| Crystal | Symmetry | System | Method | Remark | Photodiode hole mobility μh [cm²/Vs] |
|---|---|---|---|---|---|
| magnesium mercury zinc sulfide MgHgZn2S4 | I-42m | wavelength: 355, thickness: 2000, diameter: 50, bias: 3, gap: HSE06, bands: semilocal, hole mobility: 130 | a device simulation on DFT inputs | with an input set by hand | 130.0 |